Simulation summary

With SG4, we obtain for Ba3AsPS8 (P3m1, #156) (remark: doubtful: it includes the strain energy of another functional's geometry) an enthalpy of mixing ΔH_mix from the P-3m1 end members Ba3P2S8 and Ba3As2S8 of 2.010 meV atom⁻¹.
With DFT-PBEsol, we obtain for the (010) surface of La2ZnSi (P21/m) (6.2 Å film) a work function φ of 2.99 eV.
With MS0, we obtain for substitutional Ge on the C site in copper(I) dicyanamide (Cmcm, #63) (1-in-12 replacement) (remark: doubtful: it includes the strain energy of another functional's geometry) a substitution energy E_sub of 1.58 eV.
Calculations on substitutional Ir on the Cu site in stannite copper zinc germanium selenide (1-in-8 replacement) with DFT (LDA) (remark: doubtful: the moment doesn't fit the electron count, so bands are partly filled on this k-mesh) yield a M_tot per cell of 0.773 μ_B and a largest on-site spin moment of 0.328 μ_B.
Calculations on GeSe2 (P41212) with evGW@r2SCAN yield a calculated bandgap of 2.55 eV. In the lab, GeSe2 (amorphous) shows an optical gap of 2.18 eV (298 K, Tauc gap).
With PET-OMAD-S (machine-learned potential), we obtain for In4PAsBiSb (Pm, #6) a volume per atom of 31.2 Å^3/atom.
Calculations on the (100) face of NiAu2In (I4/mmm, #139) (film thickness 4.0 Å) with DFT-r2SCAN yield an average nearest-neighbour interatomic distance of 2.600 Å, a separation of the film's two opposite outermost atomic planes of 3.431 Å and a minimum interatomic distance of 2.591 Å.
With DFT-r2SCAN, we obtain for the (001) surface of InGa2AlO6 (C2/c) (5.2 Å film) an E_vac − E_CBM of 4.92 eV.